Simulation summary

[r2SCAN+rVV10 with HSE06 band edges] Fd-3m Ge(111) with a Fm-3m BaSe(100) overlayer: valence offset (film less substrate) = -2.16 eV, conduction offset (film less substrate) = -0.165 eV
[r2SCAN+rVV10 with HSE06 band edges] P63/mmc MnTe(10-12) on Fd-3m Si(110): valence offset (film less substrate) = 0.0973 eV, conduction offset (film less substrate) = 0.0466 eV
[r2SCAN+rVV10 with HSE06 band edges] P4/nmm WO3(001) with an I41/a CaZnF4(001) overlayer: valence offset (film less substrate) = -1.10 eV, conduction offset (film less substrate) = 5.06 eV
[r2SCAN+rVV10 with HSE06 band edges] P-4m2 InGaAs2(100) [zincblende (110)] with a P21/c ZrO2(111) overlayer: valence offset (film less substrate) = -2.93 eV, conduction offset (film less substrate) = 1.71 eV
[r2SCAN+rVV10 with HSE06 band edges] P63/m Si3N4(10-10) on Pm-3m SrTiO3(110): valence offset (film less substrate) = 1.25 eV, conduction offset (film less substrate) = 3.71 eV
[r2SCAN+rVV10 with HSE06 band edges] R-3c Ga2O3(10-11) with an I41/a ZrGeO4(001) overlayer: valence offset (film less substrate) = -0.333 eV, conduction offset (film less substrate) = 0.855 eV
[r2SCAN+rVV10 with HSE06 band edges] R-3m B6O(01-12) on Cmcm Ta3N5(110): valence offset (film less substrate) = 0.537 eV, conduction offset (film less substrate) = 1.11 eV
[r2SCAN+rVV10 with HSE06 band edges] Fm-3m NaI(100) on Cmcm Ca3VN3(100): valence offset (film less substrate) = -2.38 eV, conduction offset (film less substrate) = 0.181 eV
[r2SCAN+rVV10 with HSE06 band edges] Fddd RuAl2(001) with a P63/mmc CaIn2P2(0001) overlayer: valence offset (film less substrate) = -0.0428 eV, conduction offset (film less substrate) = 0.505 eV
[r2SCAN+rVV10 with HSE06 band edges] Pn-3m Cu2O(111) with a P42/ncm AuI(001) overlayer: valence offset (film less substrate) = -0.105 eV, conduction offset (film less substrate) = 0.0446 eV
[r2SCAN+rVV10 with HSE06 band edges] F-43m InP(110) with an I-42d CdSnP2(110) overlayer: valence offset (film less substrate) = 0.0387 eV, conduction offset (film less substrate) = -0.144 eV
[r2SCAN+rVV10 with HSE06 band edges] P-4m2 Ga2AsP(100) [zincblende (110)] with a Pnma Sb2Se3(100) overlayer: valence offset (film less substrate) = -0.714 eV, conduction offset (film less substrate) = -1.13 eV
[r2SCAN+rVV10 with HSE06 band edges] C2/c LaNbO4(22-1) with a P-3m1 MgBr2(0001) overlayer: valence offset (film less substrate) = 0.314 eV, conduction offset (film less substrate) = 0.513 eV
[r2SCAN+rVV10 with HSE06 band edges] P-3m1 CaMg2Sb2(0001) on P-3m1 SrMg2Sb2(0001), fit 2: valence offset (film less substrate) = 0.125 eV, conduction offset (film less substrate) = 0.00446 eV
[r2SCAN+rVV10 with HSE06 band edges] R-3m KDyS2(0001) with a C2/m Al2O3(100) overlayer (remark: 4f levels left out): valence offset (film less substrate) = -5.20 eV, conduction offset (film less substrate) = -1.72 eV
[r2SCAN+rVV10 with HSE06 band edges] P63/mmc SrCuAs(10-10) with a F-43m GaAs(110) overlayer: valence offset (film less substrate) = -0.922 eV, conduction offset (film less substrate) = -0.140 eV